DFT results

HoMo$_{15}$C$_8$ in P1
functional: DFT-r2SCAN
remark: 4f moments left out
magnetic moment: 0.0 μB/atom

Zr2Fe3Al in R-3m
functional: DFT-r2SCAN
magnetic moment: 0.0 μB/atom

Ta$_4$C$_2$As in P6$_3$/mmc
functional: DFT-PBEsol
magnetic moment: 0.0 μB/atom

Ag$_2$In$_2$SiS$_6$ in Cc
functional: r²SCAN+rVV10
magnetic moment: 0.0 μB/atom

SrCa$_2$Ru$_4$Si$_4$ in I4mm
functional: DFT-r2SCAN
magnetic moment: 0.0 μB/atom

CaB$_2$C$_2$ in Pbam
functional: DFT-HSE06
magnetic moment: 0.0 μB/atom

PbCdI₄ in I4₁/a
functional: r²SCAN+rVV10
magnetic moment: 0.0 μB/atom

Ba$_{20}$OTe$_{19}$ in P$\bar{1}$
functional: r²SCAN+rVV10
magnetic moment: 0.0 μB/atom

Ag$_5$F in P$\bar{3}$m1
functional: DFT-r2SCAN
magnetic moment: 0.0 μB/atom

Ag$_5$Nb$_8$O$_{24}$ in P222
functional: DFT-r2SCAN
remark: the magnetic order is undecided
magnetic moment: 0.1 μB/atom

Y$_2$MgGeO$_6$ in R3
functional: DFT-r2SCAN
magnetic moment: 0.0 μB/atom

BiIrS$_3$ in Pnma
functional: r²SCAN+rVV10
magnetic moment: 0.0 μB/atom

Sr2CaPtAsTe2 in P63/mmc
functional: DFT-r2SCAN
magnetic moment: 0.0 μB/atom

Ni6AuGe2 in P-3m1
functional: DFT-r2SCAN
remark: the magnetic order is undecided
magnetic moment: 0.1 μB/atom

AuAl7W12O48 in P1
functional: DFT-r2SCAN
magnetic moment: 0.0 μB/atom

Ba$_5$Tl$_3$O in P4/nmm
functional: DFT-r2SCAN
magnetic moment: 0.0 μB/atom

HfTe in I4$_1$md
functional: r²SCAN+rVV10
magnetic moment: 0.0 μB/atom

Hf$_3$Zr$_2$TiC$_4$N$_2$ in P2$_1$/m
functional: DFT-PBEsol
magnetic moment: 0.0 μB/atom

TiTaNbC$_3$ in Imm2
functional: DFT (LDA)
magnetic moment: 0.0 μB/atom

Li$_3$AgIn$_4$S$_8$ in P$\bar{4}$
functional: DFT-r2SCAN
magnetic moment: 0.0 μB/atom

CuAlHf$_2$N$_4$ in P3m1
functional: DFT-r2SCAN
magnetic moment: 0.0 μB/atom

BaCu$_2$TiS$_4$ in P2$_1$/c
functional: r²SCAN+rVV10
magnetic moment: 0.0 μB/atom

RbKSc$_{18}$Zr$_8$O$_4$ in Pmm2
functional: DFT-r2SCAN
remark: the magnetic order is undecided
magnetic moment: 0.2 μB/atom

Rb$_4$La$_4$Ta$_7$ReO$_{28}$ in Cm
functional: r²SCANh
magnetic moment: 0.0 μB/atom

Ba$_2$BiZnO$_6$ in Fm$\bar{3}$m
functional: DFT-r2SCAN
magnetic moment: 0.1 μB/atom

NaSr$_{39}$Cu$_{15}$ThO$_{64}$ in P1
functional: r²SCAN+U
magnetic moment: 0.0 μB/atom

Li$_{24}$V$_8$O$_{31}$(O$_2$) in Cm
functional: DFT-r2SCAN
magnetic moment: 0.0 μB/atom

Sr3Ru3O13 in P-1
functional: DFT-r2SCAN
remark: the magnetic order is undecided
magnetic moment: 0.1 μB/atom

MgCoGa2 in P21/c
functional: DFT-r2SCAN
remark: the magnetic order is undecided
magnetic moment: 0.0 μB/atom

Sc$_6$Ti$_{20}$WC$_{26}$ in Fm$\bar{3}$m
functional: DFT-r2SCAN
remark: the magnetic order is undecided
magnetic moment: 0.0 μB/atom

La$_4$Hf$_3$O$_{12}$ in P$\bar{1}$
functional: DFT-HSE06
magnetic moment: 0.0 μB/atom

LiTeOF5 in P1
functional: r²SCAN+rVV10
magnetic moment: 0.0 μB/atom